SrTiO3 in R-3 by DFT-PBEsol → lowest optical-branch frequency at the BZ center (negative for an imaginary mode) 134.9 cm^-1
V2SiO5 in I41/amd, -4.5% uniaxial strain along [001] by DFT (r2SCAN) → lowest optical-branch frequency at the BZ center (negative for an imaginary mode) 30.51 cm^-1
SnGeO4 in Pmmm, +1.5% uniaxial strain along [100] by DFT-PBEsol → lowest optical-branch frequency at the BZ center (negative for an imaginary mode) 90.56 cm^-1
Ba2BiNbO6 in C2/m, +0.8% uniaxial strain along [001] by DFT-PBEsol → lowest optical-branch frequency at the BZ center (negative for an imaginary mode) 63.81 cm^-1, average electronic part of the relative permittivity 6.072, zero-frequency electronic refractive index (directional average) 2.464
LaMg4Ge3 in P4/mmm by DFT (r2SCAN) → lowest optical-branch frequency at the BZ center (negative for an imaginary mode) 74.15 cm^-1
InAlPAs in R3m by DFT (r2SCAN) → lowest optical-branch frequency at the BZ center (negative for an imaginary mode) 65.07 cm^-1, lattice thermal conductivity (κxx + κyy + κzz)/3 at 300 K 37.87 W/mK, 300 K lattice thermal conductivity (LTC) transverse to the c axis 40.19 W/mK, phonon thermal conductivity along the c-axis at 300 K 33.23 W/mK, Tr(κL)/3 at 300 K with zero isotopic mass variance 37.96 W/mK
VRu2 in Immm, on the lattice of VNi2 by MACE-MPA-0 (machine-learned potential) → lowest optical-branch frequency at the BZ center (negative for an imaginary mode) 152.9 cm^-1
Na4Au2PBi in Amm2 by HISS → lowest optical-branch frequency at the BZ center (negative for an imaginary mode) 43.25 cm^-1